Simulation summary

Within rev-vdW-DF2, the Ca-Ag-Ga compound Ca₃Ag₂Ga (P4/mmm) (remark: doubtful: it includes the strain energy of another functional's geometry) is found to have an E_form of -0.40 eV atom⁻¹.

Within hybrid DFT (HSE06), CrCo₂Ir₂ZnGa₂ (P4mm) is found to have an electronic DOS in a window of about ±0.2 eV centered on the Fermi energy of 0.497 states/eV per atom, a spin polarisation near the Fermi level of 28.20 % and a largest on-site spin moment of 2.999 μ_B.

NaCuMnSe2 (Cm) (-1.6% biaxial strain in the (001) plane) was studied in DFT (PBEsol) (remark: doubtful), where its electron band mass equals 0.21 m_0.

Within DFT (r2SCAN), CsScS2 (P63/mmc) is found to have an electron band mass of 0.58 m_0.

Within MS-PBEl, lanthanum orthotantalate (Cmc2₁) (remark: doubtful: it includes the strain energy of another functional's geometry) is found to have a relative total energy (Pbca phase taken as zero) of -10.89 meV atom⁻¹.

SbAlPAs (R3m) was studied in HSEsol, where its electronic DOS in a window of about ±0.2 eV centered on the Fermi energy equals 0.250 states/eV per atom and its mean magnitude of the group velocity on the Fermi surface equals 12.25 10⁵ m/s.

Within EAM (force field), the Ti-Cu-Al compound Ti₃Cu₅Al₂ (P4/mmm) is found to have a lowest optical phonon frequency at Γ (imaginary shown as negative) of 56.16 cm-1.

Pb₂ZnNSb (P2₁/m) was studied in SevenNet-0 (machine-learned potential), where its volume per atom equals 26.3 Å³/atom.

Within hybrid DFT (HSE06), AgTlS2 (Amm2) is found to have a calculated band gap of 0.00 eV. As measured, AgTlS2 (phase not stated) has a band gap of 1.1 eV.

the Co-Sn compound Co₈Sn (I4/mmm) (spins ferromagnetic) was studied in MGGAC, where its electronic DOS in a window of about ±0.4 eV centered on the Fermi energy equals 0.566 states/eV per atom, its spin polarisation near the Fermi level equals -47.70 % and its largest on-site spin moment equals 1.778 μ_B.

Within DFT (PBEsol), magnesium beryllium zinc sulfide (MgBeZn₂S₄) (I-42m) is found to have a volume per atom of 18.6 Å³/atom.

Within SCAN, NaAgH₂S₂ (Pm) is found to have an electron band mass of 0.30 m_0.

ordered MgS₀.₅Te₀.₅ (P1) was studied in MS0, where its E_form equals -1.24 eV atom⁻¹.

WNb₂Ge₂Si₄ (C2/m) (+3% uniaxial strain along [001], other dimensions held) was studied in MACE-MPA-0 (machine-learned potential), where its strain-induced change in total energy equals 17.24 meV atom⁻¹ and its uniaxial stress (+ tensile, − compressive) equals 12.18 GPa.

ordered Mg₀.₅Zn₀.₅S (P3m1) was studied in DFT (LDA), where its volume per atom equals 20.7 Å³/atom.

Within HSE06+D3(BJ), Te3As4 (R-3m) (+3% uniaxial strain along [0001]) (remark: doubtful: the k-mesh, or the interpolation on it, may be too coarse) is found to have an electronic DOS in a window of about ±0.4 eV centered on the Fermi energy of 0.155 states/eV per atom.